First-principles data

| formula | space group | case | method | remark | result |
|---|---|---|---|---|---|
| orthorhombic B₆Gd₂Ru | Pbam | (041) surface plane, B termination above 2 B | r2SCAN | - | azimuthally averaged tensile surface stress 2.6 N/m |
| rhombohedral ordered Mg₀.₅Cd₀.₅O | R3̄m | (101̄4) surface plane, O termination above MgCd | r2SCAN | - | γ_surf 0.84 J m⁻² |
| Nb2MoO8 | P1 | interstitial Mo | HSE06 | - | (+6/+5) CTL above the VBM 1.54 eV; (+6/+5) CTL below the CBM 1.75 eV; (+5/+4) CTL above the VBM 1.93 eV; (+5/+4) CTL below the CBM 1.37 eV; (+4/+2) CTL above the VBM 2.81 eV; (+4/+2) CTL below the CBM 0.49 eV |
| rhombohedral AsP | R3m | - | r2SCAN+rVV10 | - | heat of formation 0.07 eV/atom |
| CuPt-ordered In2AsP | R3m | O on P's site | r2SCAN+rVV10 with HSE06 band edges | - | number of unpaired electrons (q = +1) 0.00; number of unpaired electrons (q = 0) 1 |
| Tb2Al3Si2 | C2/m | (010) surface, ending in Tb2Al3Si2 over Tb2Al3Si2 | r2SCAN | - | work function Φ 3.90 eV |
| Ruddlesden-Popper barium orthostannate | I4/mmm | point defect Al_Sn | r2SCAN with HSE06 band edges | further charges may be stable | luminescence band width at 300 K for capture of an electron by the defect with charge 0 0.58 eV |
| UTeSe | Pnma | (100) surface, ending in Te over Se | r2SCAN+rVV10 | - | work function Φ 5.38 eV |
| monoclinic Be₂MgTe₃ | Cc | point defect V_Te, Wyckoff position 4a (0.36, 0.23, 0.63) | r2SCAN+rVV10 with HSE06 band edges | further charges may be stable | number of unpaired electrons (q = +2) 0.00; number of unpaired electrons (q = +1) 1; number of unpaired electrons (q = 0) 0.00; number of unpaired electrons (q = -1) 1; number of unpaired electrons (q = -2) 0.00 |
| Ga2SiSe | I-42d | Ga vacancy | r2SCAN with HSE06 band edges | - | emission bandwidth at 300 K for hole capture by a center of charge -2 0.31 eV |
| tetragonal ordered MgTe₀.₇₅Se₀.₂₅ | P4̄m2 | (100) surface plane, Mg₂TeSe termination above Mg₂Te₂, from the bulk band edges | HSE06 | - | ionization potential (IP) 6.24 eV |
| rhombohedral Cl₆Cs₂LiSc | R3̄m | point defect V_Cs, 6c site (0, 0, 0.29), most favorable growth conditions for this defect | r2SCAN+rVV10 with HSE06 band edges | further charges may be stable | formation energy with the Fermi level at midgap 0.44 eV |
| CdZn3O4 | Pmn21 | F on O's site, site 2a at 0 0.8 0.13 | HSE06 | further charges may be stable | (+1/0) CTL above the VBM 1.96 eV; (+1/0) CTL below the CBM 0.02 eV |
| rhombohedral CoCuO₃ | R3̄ | (011̄2) surface plane, 2 O termination above CuCo | r2SCAN+U | - | γ_surf 1.39 J m⁻² |
| tetragonal Cu₂O₂Sr | I4₁/amd | (100) surface plane, half a layer of Cu termination above SrCuO₂, from the bulk band edges | r2SCAN | - | ionization potential (IP) 3.75 eV |
| rhombohedral CsPrS₂ | R3̄m | point defect V_S, optimal growth conditions for forming the defect | r2SCAN+rVV10 with HSE06 band edges | further charges may be stable | formation energy with the Fermi level at midgap -0.55 eV |
| trigonal AgIrO₆Sb | P3̄1c | (101̄0) surface plane, Sb (out of IrSb) termination above half a layer of O, half a layer of O, Ir (out of IrSb) and Ag₂O₄ | r2SCAN | - | azimuthally averaged tensile surface stress 0.9 N/m |
| orthorhombic BaGa₄O₇ | Pmn2₁ | point defect Sn_Ga, Wyckoff position 4b at (0.12, 0.68, 0.5), most favourable chemical potential limit for the defect | r2SCAN with HSE06 band edges | - | formation energy at the VBM for charge state +1 -2.18 eV; formation energy at the VBM for charge state -1 5.47 eV |
| orthorhombic ordered CdTe₀.₇₅S₀.₂₅ | Pmm2 | point defect Te_S, optimal growth conditions for forming the defect | r2SCAN+rVV10 with HSE06 band edges | Its formation energy is below zero at every Fermi level, so either the crystal takes up this defect in bulk, or a competing phase that would limit it isn't listed | formation energy with the Fermi level at midgap -0.13 eV |
| monoclinic NbNiTe₂ | P2₁/c | - | r2SCAN+rVV10 | - | exfoliation energy (E_exf) 24.4 meV/Å²; exfoliation energy per atom 76 meV atom⁻¹; monolayer DOS at EF 0.60 per eV per atom; Φ_monolayer 4.58 eV; overall nucleus-to-nucleus thickness of the 2D sheet 4.62 Å |
| orthorhombic ordered Sc₀.₅Al₀.₅N | Pmc2₁ | (100) surface plane, ScN termination above AlN, from the bulk band edges | r2SCAN | - | E_vac − E_CBM -0.12 eV |
| Ba2TeI2 | P-3m1 | - | r2SCAN+rVV10 | - | exfoliation energy (E_exf) 9.9 meV/Å²; exfoliation energy per atom 44 meV atom⁻¹; single-layer ionization energy (IE) 6.56 eV |
| Sn(SCN)F | Pnma | (010) surface, ending in Sn(SCN)F over Sn(SCN)F, from the bulk band edges | r2SCAN+rVV10 | - | E_vac − E_CBM 2.74 eV |
| rock-salt yttrium nitride | Fm3̄m | diffusion of interstitial Y, ion charge: 3, path: the easiest | r2SCAN on a learned potential's paths | - | Em 1.25 eV |